DFT results

formula & space group & theory & mean atomic volume [Å³ per atom] \\
\hline
VPt5 & Cmmm & HSEsol & 15 \\